DFT results

Q: What does rev-vdW-DF2 with HSE06 band edges give for Y on As's site in As2Se3 [C2/m] (on the 4i site with 6 Se neighbours at a mean 2.68 Å, with the pure elements as reservoirs) (remark: not checked against measurements)?
A: The energy of defect formation with the Fermi level at the gap centre is -4.12 eV and the lowest-formation-energy charge state at midgap is 0.00 e.

Task: estimate the HSE06 on r²SCAN geometries result for an O atom (neighbours Zn at 1.92 Å (which has 3 O), Zn at 2.07 Å (5 O), In at 2.15 Å (5 O), In at 2.18 Å (4 O); 2.98 Å from the defect) at interstitial H (charge -1; as H on metal; nearest metals In at 1.7 Å, Ga at 3.1 Å, Ga at 3.5 Å, Zn at 3.7 Å and Ga at 3.7 Å) in low-density non-crystalline InGaZnO4 (mass density 5.24 g/cm³) (remark: such values missed their lab check; a learned potential made the glass; usually not the lowest form at this charge).
Answer: ¹⁷O quadrupolar coupling constant C_Q -3.73 MHz and quadrupolar asymmetry 0.07

Q: What does transition-state theory on optB88-vdW//r²SCAN+rVV10 (no better than guessing on published processes) give for the initial uptake of HfCl4 after the inhibitor benzotriazole (100 Pa; a full layer wherever it stays) on clean Cu(111) compared with amorphous SiO2 with an OH density of 4.1 nm⁻² (precursor partial pressure 10 Pa) (remark: r2SCAN+rVV10 missed its lab check on sticking probabilities; first steps on ideal surfaces, not a film's selectivity; one patch of a glass that a learned potential made; the limits are for a further step that takes 1 s or no time; the slab has a lower form; this approach missed its lab check on selectivity; uptake on Cu(111) is rough; uptake on SiO2 may be too low)?
A: The lower bound on log10(r_uptake on Cu(111) / r_uptake on SiO2) at 150 °C is -43.3, the lower bound on log10(r_uptake on Cu(111) / r_uptake on SiO2) at 250 °C is -37.1, the lower bound on log10(r_uptake on Cu(111) / r_uptake on SiO2) at 350 °C is -33.1, the upper end of the range of log10(rate on Cu(111) / rate on SiO2) for uptake at 150 °C is -30.9, the upper end of the range of log10(rate on Cu(111) / rate on SiO2) for uptake at 250 °C is -24.8 and the upper end of the range of log10(rate on Cu(111) / rate on SiO2) for uptake at 350 °C is -20.8.

Task: estimate the RPBE result for a pseudomorphic Rh film on Ti(0001) (remark: the same calculation in r2SCAN+rVV10 missed its lab check on wetting; the slab's magnetism may be an artefact).
Answer: per-atom energy of deposited monolayer 1 relative to the unstrained bulk metal (negative if the film wets the substrate) -1.08 eV, formation energy per atom of monolayer 2 relative to the unstrained bulk metal 0.82 eV, formation energy per atom of monolayer 3 relative to the unstrained bulk metal 0.19 eV, Δγ = (E_ML/sub − E_sub − N E_bulk)/A -2.28 J/m2, adsorption energy per atom of the first monolayer, free-atom reference (positive = exothermic) 6.07 eV and energy per atom to bury the first monolayer beneath the top substrate layer 0.20 eV

Task: estimate the ωB97M-V/C-PCM//B3LYP-D4 result for the reaction of NH3 with Si(OH)F2–OSiH3 (model compound for SiO2) that cleaves the Si–O linkage in aqueous solution (3 additional explicit water molecules, 1 M etchant, associative mechanism) (remark: this method missed its lab check).
Answer: Gibbs free energy of activation ΔG‡ at 25 °C for the greatest climb from the reactants or any previously reached minimum (whether or not on the path) 83.8 kJ mol⁻¹ and log10 of the reaction rate per bond in 1/s from the Eyring equation at 25 °C with 1 M etchant -1.9

Task: estimate the r²SCAN+rVV10 result for the reaction O-H* + RuO4 → O-RuO3(OH)* at a full inhibitor layer of trimethoxy(phenyl)silane (bound by SiPh(OMe)3 + H* → SiC8H11O2* + CH4O; 2.1 per nm²), less one molecule per cell, on amorphous SiO2 with 4.1 OH per nm² (1.45 nm² cell) (remark: not checked against measurements; a lower path may exist; one patch of a glass that a learned potential made; the reference layer relaxed to a lower form; the slab has a lower form).
Answer: transition-state level, with the zero of energy at the separated reactants 0.91 eV, transition-state energy relative to the adsorbed state 1.51 eV and E_TS(inhibited) − E_TS(uninhibited), each at its best site 0.27 eV

Q: What does PBE0-D3(BJ)/SMD//B3LYP-D4 give for the aqueous cleavage of the Si-N bond of Si(NH2)3-NHSiH3 (a cluster model of silicon nitride) by water (helped by acetic acid) (3 additional explicit water molecules, 1 M etchant, associative mechanism) (remark: this method missed its lab check; the change with temperature is unreliable; ωB97M-V's Si-N barriers are far below those from measured etch rates)?
A: The log10 of the reaction rate per bond in 1/s from the Eyring equation at 80 °C with 1 M etchant is 8.1.

Task: estimate the ωB97M-V//ωB97X-D3(BJ) result for gaseous pyrimidine.
Answer: E(cation//rearranged cation) − E(cation//neutral) -0.60 eV

Q: What does r2SCAN meta-GGA give for Pd on W's site in amorphous WN (mean over sites) (remark: not checked against measurements; a learned potential made the glass)?
A: The substitution energy with bulk Pd and bulk W as reference states is 1.07 eV.

Task: estimate the optB88-vdW//rev-vdW-DF2 result for the surface reaction CF(a) → C(a) + F(a) on the Rh(111) facet (remark: the same calculation in rev-vdW-DF2 missed its lab check).
Answer: activation barrier relative to the adsorbed reactant 1.47 eV

Q: What does a collision-limit estimate on ωB97M(2)//PBE0-D3(BJ) give for the gas-phase reaction ZnClI → ZnI + Cl (remark: not checked against measurements)?
A: The log10 of the upper-bound first-order rate constant (s⁻¹) in the high-pressure limit at 200 °C is -29.8, the log10 of the upper-bound first-order rate constant (s⁻¹) in the high-pressure limit at 300 °C is -21.7 and the log10 of the upper-bound first-order rate constant (s⁻¹) in the high-pressure limit at 400 °C is -16.0.

Q: What does r2SCAN meta-GGA give for an O vacancy with added 2 F near the interface of amorphous HfO2 on amorphous In2O3 (0.6 Å into the amorphous In2O3 from interface 1) (remark: one site in one model; not checked against measurements)?
A: The −ΔE for the capture of 2 free F atoms, with q = +1 before and after capture is 8.65 eV and the −ΔE for the capture of 2 free F atoms, with q = 0 before and after capture is 9.73 eV.

Task: estimate the r²SCAN+rVV10 result for the reaction N-H* + SiH3(NiPr2) → N-SiH2(NiPr2)* + H2 (first ligand exchange) on β-Si3N4(0001) (NH2: 6.0/nm², NH: 6.0/nm²) (computational cell spanning 1.50 nm^2) (remark: not checked against measurements).
Answer: adsorption energy prior to reaction (negative values indicate binding) -0.56 eV, net energy change from isolated reactants to isolated products -0.95 eV, reaction energy ΔE at the best site sampled, with reactants and products at infinite separation -1.02 eV, reaction energy ΔE_r before product desorption, referenced to the separated reactants -1.02 eV and gaseous product desorption energy 0.07 eV

Q: What does r²SCAN+rVV10//rev-vdW-DF2 give for the reaction Ru(EtCp)(dmpd)* → Ru(dmpd)* + (EtCp)* on Ru(0001) precovered with 7.5 O per nm² (1.59 nm² cell, dmpd: 2,4-dimethylpentadienyl) (remark: the same calculation in rev-vdW-DF2 missed its lab check on clean surfaces' barriers; DFT didn't follow the whole path; the clean surface's value is doubtful; it binds differently on the clean surface)?
A: The transition-state energy relative to that on the clean surface, both referenced to the gas phase is 0.73 eV.

Task: estimate the B2GP-PLYP-D3(BJ)//ωB97X-D3(BJ) result for the gas-phase dissociative electron attachment e⁻ + Hf(NMe2)4 → Hf(NMe2)3⁻ + NMe2 (remark: not checked against measurements).
Answer: thermochemical threshold at 0 K 3.98 eV

Q: What does HSE06 ΔSCF on r²SCAN+rVV10 geometries give for a surface Al atom (bonded to 5 O; 0.6 Å below the adsorbate-free surface's top heavy atom) beside reacted ZnEt2 (split into C2H5Zn (on O) and C2H5 (on Al)) on pristine (0001) facet of α-phase Al2O3 (coverage 0.73 × 10¹⁴ cm⁻²) (remark: its lab check passed, but had no case like this; other products may be lower)?
A: The Al 2p3/2 relative binding energy (substrate line set to zero) is -0.08 eV.

Q: What does scalar-relativistic ωB97M-V give for an isolated neutral Ga–Ge atom pair (zero of energy at infinitely separated atoms, lowest electronic state obtained) (remark: not checked against measurements)?
A: The interatomic potential at 2 Å is -0.804 eV and the interatomic potential at 2.2 Å is -1.795 eV.

Q: What does r²SCAN+rVV10 give for the reaction MoCl5 → MoCl4* + Cl* at a full inhibitor layer of diethyl sulfide (bound by Et2S → C2H5S* + C2H5*; 2.6 per nm²), less one molecule per cell, on bare Mo(110) (1.54 nm² cell) (remark: an unconfirmed saddle; the inhibitors move aside, over an unknown barrier; the reference layer relaxed to a lower form)?
A: The q_B(reacting Cl, TS) from Bader charge analysis is -0.65 e.

Task: estimate the B3LYP-D4/C-PCM with no outer waters result for the aqueous [Ga(H3SiO4)(H2O)5]²⁺ ion (octahedral, singlet, ligand bound by 1 O, protonated at O ×3; ligand, in any protonation state: silicate).
Answer: interatomic distance from Ga to the ligand's O donor atom 1.868 angstrom, shortest Ga–OH2 bond length 2.019 angstrom and longest Ga–OH2 bond length 2.042 angstrom

Task: estimate the HSE06 on r²SCAN+rVV10 geometries result for Pbcn-phase HfO2 with Ce substituting 3.12% of the cations (zero stress, one Hf31CeO64 special quasirandom structure (SQS)) (remark: not checked against measurements).
Answer: energy difference from the polar Pca2_1 phase, E − E(Pca2_1) -2.5 meV per formula unit

Q: What does r2SCAN meta-GGA give for GaN (wurtzite), Mg content 8.33% and Zr content 8.33% of cation sites ((0001) thin film under +2% biaxial strain, one quasirandom Ga40Mg4Zr4N48 supercell, monodomain state) (remark: the same calculation in r2SCAN+rVV10 missed its lab check)?
A: The effective piezoelectric coefficient d33,f of a clamped film along the film normal is 5.35 pm/V.

Q: What does r²SCAN+rVV10 give for the band of the antisymmetric C-H stretch of CH3 bonded to N (the higher in wavenumber of 2 such; one mode per cell) at the reacting site after the step SiMe3(NMe2) → SiMe3* + NMe2* on clean monoclinic HfO2(-111) surface (slab model with a cell area of 1.3 nm²) (remark: such values missed their lab check in r2SCAN+rVV10; the product may have lower forms)?
A: The harmonic wavenumber is 3072 cm^-1, the band position with Morse anharmonic correction is 2940 cm^-1 and the harmonic wavenumber after deuteration (H → D) is 2277 cm^-1.

Q: What does PBE0-D3(BJ) give for the gas-phase reaction Zr(OEt)4 + H2S → Zr(OEt)3(SH) + EtOH (remark: not checked against measurements)?
A: The reaction enthalpy at 298 K is 30.5 kJ mol⁻¹ and the entropy of reaction at 298 K and 1 bar is 33 J/(mol K).

Task: estimate the HSE06 on r²SCAN geometries result for H interstitial at the As-core 90° Shockley partial dislocation in GaAs [F-43m] (Burgers vector 1/6⟨112⟩, line along ⟨110⟩, glide plane (111), core structure: glide set, with the double-period reconstruction, one defect per 16.0 Å of line) (remark: the same calculation in r2SCAN missed its lab check in Si; includes the potential of a charged line, which depends on the cell).
Answer: segregation energy from the bulk (charge state +1) to the dislocation core (charge state -1), Fermi level at mid-gap, sign chosen so that positive means attraction 1.26 eV and segregation energy to the dislocation for charge state -1, sign chosen so that positive means attraction 1.73 eV

Q: What does transition-state theory on r²SCAN+rVV10 give for H2O adsorbed on a full inhibitor layer of 3-hexyne (bound by hexyne + H* → C6H11*; 3.0 per nm²) on hydroxylated m-ZrO2(-111) with 4.5 × 10¹⁴ bridging OH/cm² (1.33 nm² surface unit cell, gas-phase pressure of 10 Pa) (remark: this method missed its lab check on layers' densities and losses)?
A: The log10 of the equilibrium fractional coverage by the intact molecule at 250 °C, ignoring reactions is -1.1.

Q: What does r²SCAN+rVV10 give for the etch step (*Si)Si(OH)3 + HF(g) → *SiH + SiF(OH)3(g) (HF breaking the last Si-Si back bond) on H-terminated Si(111) (one H per surface Si atom) (lateral cell size: 1.15 nm²)?
A: The vibrational zero-point correction to ΔE‡ with respect to the pre-reaction adsorption complex is -0.11 eV, the ΔE_ZPE of the transition state vs. separated reactants is -0.01 eV, the zero-point energy correction to the adsorption energy prior to reaction is 0.1 eV and the ZPVE term in ΔE_r (sep. reactants → sep. products) is 0.00 eV.

Q: What does ωB97X-D3(BJ) give for the gas-phase ligand-exchange reaction RhCl3 + BH3 → RhHCl2 + BH2Cl (remark: a ground state's spin is unsure)?
A: The ΔS_rxn at 298 K and 1 bar is 30.8 J/(mol K) and the ΔZPE of reaction is 0.1 kJ mol⁻¹.

Task: estimate the RPBE//r²SCAN+rVV10 result for the removal of one surface atom as CuCl2(g) on bare Cu(111) following chlorine adsorption, 18.2 × 10¹⁴ cm⁻² Cl added (in-plane supercell area: 0.66 nm2) (remark: not checked against measurements; a rebuilt layer, which a real surface needn't reach; an upper bound; r2SCAN+rVV10's magnetism here may be an artefact).
Answer: ΔE_removal at the most favorable site found, with any ligands drawn from the surface 0.17 eV

Task: estimate the LAK on r²SCAN geometries result for an O atom (bonded to 1 In and 2 Ga; 2.80 Å from the defect) at an O vacancy (charge +2; the missing O was bonded to 1 In and 2 Ga; nearest metals Ga at 2.1 Å, Ga at 2.3 Å, Ga at 2.5 Å, In at 2.9 Å and Ga at 2.9 Å) in In-Ga-Zn oxide (amorphous, 1:4:1 metal atomic ratio) (remark: such values missed their lab check; a learned potential made the glass).
Answer: ¹⁷O quadrupolar coupling constant C_Q 4.78 MHz

Task: estimate the HSE06 on r²SCAN+rVV10 geometries result for monoclinic P21/c Hf0.5Zr0.5O2 doped with 6.25% Ti on the cation sites (epitaxially strained to the (111) plane of the polar phase at +2% biaxial strain, in its own lowest-energy orientation, single Hf15Zr15Ti2O64 SQS) (remark: not checked against measurements).
Answer: calculated energy band gap (counting any defect levels) 4.87 eV

Task: estimate the DD-r²SCAN result for Sn on Si's site in Si2N2O [Cmc21] (in its lowest form at each charge) (remark: a doubtful state; not checked against measurements).
Answer: defect relaxation volume in charge state -2 at E_F = E_VBM 17.6 Å^3, trace of the relaxation volume tensor for q = -2, E_F at the CBM -2.6 Å^3, rate of change of the formation energy with equibiaxial tensile strain in (001), charge -2, Fermi level at the top of the valence band -254 meV/% and first derivative of the defect formation energy with respect to tensile strain, [100] uniaxial stress, q = -2, Fermi level pinned at the top of the valence band -122 meV/%

Q: What does ωB97X-D3(BJ) give for the gas-phase abstraction Ni(tmeda)Cl2 + CH3 → Ni(CH3N(CH2)CH2CH2N(CH3)CH3)Cl2 + CH4 (tmeda: tetramethylethylenediamine)?
A: The new C–H bond length in the second product is 1.10 angstrom, the Mayer bond order of the second product's new carbon–hydrogen bond is 1.00 and the net charge on C in the second product from Hirshfeld population analysis is -0.17 e.